Computed values

The (110) facet of ordered Ge0.5Si0.5O2 [C222_1] (15.0 Å film) was studied in PBEsol, where its mean distance to the nearest neighbour equals 1.658 Å, its distance between the film's outermost nuclei equals 13.83 Å and its shortest distance between two atoms equals 1.613 Å. Within PBEsol, the (110) facet of cubic sodium bismuthide (16.1 Å film) is found to have a mean distance to the nearest neighbour of 3.198 Å, a distance between the film's outermost nuclei of 14.21 Å and a shortest distance between two atoms of 3.143 Å. A two-dimensional (2D) nanosheet of ordered WS1.5Se0.5 [Pm] (2 layers) was studied in PBE+D3(BJ), where its mean distance to the nearest neighbour equals 2.428 Å, its height between the outermost atoms equals 9.490 Å and its mean spacing of the layers equals 6.078 Å. Within r2SCAN, the (100) facet of LaSiGeTaO8 [I-4m2] (6.9 Å film) is found to have a mean distance to the nearest neighbour of 1.774 Å, a distance between the film's outermost nuclei of 5.938 Å and a shortest distance between two atoms of 1.656 Å. Within PBE, the (11-20) facet of strontium cerate [P3m1] (7.7 Å film) is found to have a mean distance to the nearest neighbour of 2.208 Å, a distance between the film's outermost nuclei of 6.092 Å and a shortest distance between two atoms of 2.067 Å. The (001) surface of B20 CoSi [P213] (6.6 Å film) was studied in PBEsol, where its mean distance to the nearest neighbour equals 2.289 Å, its distance between the film's outermost nuclei equals 5.095 Å and its shortest distance between two atoms equals 2.268 Å. The (100) facet of γ-TiCu (9.4 Å film) was studied in PBE, where its mean distance to the nearest neighbour equals 2.581 Å, its distance between the film's outermost nuclei equals 7.736 Å and its shortest distance between two atoms equals 2.547 Å. The (101) surface of Bi2O2Se [I4/mmm] (7.5 Å film) was studied in PBE, where its mean distance to the nearest neighbour equals 2.326 Å, its distance between the film's outermost nuclei equals 5.867 Å and its shortest distance between two atoms equals 2.170 Å. The (010) facet of Bi2Sb2Se3Te3 [Cm] (6.3 Å film) was studied in PBE, where its mean distance to the nearest neighbour equals 2.759 Å, its distance between the film's outermost nuclei equals 6.569 Å and its shortest distance between two atoms equals 2.483 Å. The (10-10) surface of wurtzite AlN [P63mc] (10.7 Å film) was studied in LDA, where its mean distance to the nearest neighbour equals 1.830 Å, its distance between the film's outermost nuclei equals 8.831 Å and its shortest distance between two atoms equals 1.760 Å. Within PBEsol, the (10-10) facet of MnNbC2 [P6_3/mmc] (9.8 Å film) (remark: doubtful) is found to have a mean distance to the nearest neighbour of 1.958 Å, a distance between the film's outermost nuclei of 9.116 Å and a shortest distance between two atoms of 1.477 Å. The (10-10) facet of wurtzite gallium nitride (11.2 Å film) was studied in PBE, where its mean distance to the nearest neighbour equals 1.911 Å, its distance between the film's outermost nuclei equals 9.250 Å and its shortest distance between two atoms equals 1.829 Å. The (001) facet of LuNi4P2 [P4_2/mnm] (3.5 Å film) was studied in PBEsol, where its mean distance to the nearest neighbour equals 2.241 Å, its distance between the film's outermost nuclei equals 2.021 Å and its shortest distance between two atoms equals 2.159 Å. Within PBE, the (001) surface of TiO2 [Pnma] (4.5 Å film) is found to have a mean distance to the nearest neighbour of 1.869 Å, a distance between the film's outermost nuclei of 3.216 Å and a shortest distance between two atoms of 1.817 Å. The (001) facet of Mg2ZnO3 [C2/m] (11.3 Å film) was studied in PBEsol, where its mean distance to the nearest neighbour equals 2.039 Å, its distance between the film's outermost nuclei equals 10.35 Å and its shortest distance between two atoms equals 1.957 Å. Within r2SCAN, the (11-20) facet of CsLuS2 [R-3m] (6.0 Å film) is found to have a mean distance to the nearest neighbour of 2.830 Å, a distance between the film's outermost nuclei of 5.098 Å and a shortest distance between two atoms of 2.535 Å. Within PBEsol, the (111) facet of L12 TaCo3 [Pm-3m] (6.2 Å film) is found to have a mean distance to the nearest neighbour of 2.487 Å, a distance between the film's outermost nuclei of 4.049 Å and a shortest distance between two atoms of 2.484 Å. Within PBE, the (11-20) surface of InGaZnO4 [R3m] (5.0 Å film) is found to have a mean distance to the nearest neighbour of 1.953 Å, a distance between the film's outermost nuclei of 3.597 Å and a shortest distance between two atoms of 1.854 Å. The (11-20) surface of LiCuClBr [P3m1] (11.6 Å film) was studied in PBEsol, where its mean distance to the nearest neighbour equals 2.307 Å, its distance between the film's outermost nuclei equals 10.35 Å and its shortest distance between two atoms equals 2.217 Å. Within LDA, the (010) facet of Se2SiO6 [P2_1/c] (6.5 Å film) is found to have a mean distance to the nearest neighbour of 1.753 Å, a distance between the film's outermost nuclei of 4.565 Å and a shortest distance between two atoms of 1.693 Å. Within PBE, a (110) film of WGeSi (about 9 Å thick, with C for the outermost Ge) is found to have a mean distance to the nearest neighbour of 2.207 Å, a height between the outermost atoms of 7.340 Å and a distance from a replaced site to the nearest atom of the rest of the film of 1.874 Å. Within PBEsol, a thin film exposing the (001) face of RuPt4 (about 14 Å thick ({110} on the underlying cubic axes), with Ni for the outermost Pt) is found to have a mean distance to the nearest neighbour of 2.554 Å, a height between the outermost atoms of 11.65 Å and a distance from a replaced site to the nearest atom of the rest of the film of 2.393 Å. Within PBE+D3(BJ), a sheet of NbMoSe4 [Cm] (3 layers) is found to have a mean distance to the nearest neighbour of 2.546 Å, a height between the outermost atoms of 15.86 Å and a mean spacing of the layers of 6.210 Å. The (110) facet of zinc-blende mercury sulfide (10.4 Å film) was studied in PBEsol, where its mean distance to the nearest neighbour equals 2.496 Å, its distance between the film's outermost nuclei equals 8.635 Å and its shortest distance between two atoms equals 2.464 Å.